First-principles data

MgCr3Fe2O8 (Cm, no. 8) by PBE+U => length of lattice vector a 10.36 Å, cell length b 6.060 Å, unit-cell parameter c 6.062 Å, conventional unit-cell parameter β 125.6 °